Calculated properties

Q: What does rev-vdW-DF2 give for the band of the bend of SiH bonded to Ge and two Si (mixed with the bend of SiH bonded to three Si; the higher in wavenumber of 2 such; one mode per cell) at the reacting site after the step SiH2* → SiH* + H* (bridging neighbouring atoms of two dimers in one row (Si and Ge)) on otherwise clean Si(001)-(2×1) surface (supercell cross-section 2.4 nm²) (remark: not checked against measurements; the product may have lower forms)?
A: The out-of-plane IR intensity per cell is 0.1 km/mol.

Q: What does DFT-PBEsol give for the band of the Si-O stretch of O bonded to Mo and Si (mixed with the Mo-O stretch of O bonded to Mo and Si; motion of the slab's own bonds; one mode per cell) at the reacting site after the step O-H* + MoOCl4 → O-MoOCl3* + HCl on SiO2(101) (α-cristobalite, 4.9 single silanols/nm²) (supercell cross-section 1.6 nm²) (remark: not checked against measurements; the product may have lower forms; rough, from few k-points)?
A: The sum of the two in-plane components of the infrared intensity per cell is 160 km/mol.